First-principles data

S2 Sb2 Sn1 Te2, two-dimensional crystal by GGA-PBE (remark: doubtful) → ionization potential 4.52 eV
Hf2 N4 Si1 (space group Cc) by MS2 → computed smallest direct gap 2.603 eV